At the AM05 level, Au3In4Sn2 [P-3m1] shows a density of states N(E) averaged over approximately EF ± 0.4 eV of 0.369 states/eV per atom.
At the BLYP level, the (100) surface of LaIr2Ga2 [P4/nmm] (6.4 Å film) (remark: doubtful: it includes the strain energy of another functional's geometry) shows a surface formation energy of 1.05 J/m².
According to MS0, the (010) surface of ScRh6Ga5 [Cmmm] (19.2 Å film) (remark: doubtful: it includes the strain energy of another functional's geometry) has a surface formation energy of 1.59 J/m².
According to PBEsol, Va_Nb⁰ (site 1 of 3) in Nb7Ru [I4/mmm] (cell size N_atoms = 32) has a density of states N(E) averaged over approximately EF ± 0.4 eV of 0.914 states/eV per atom.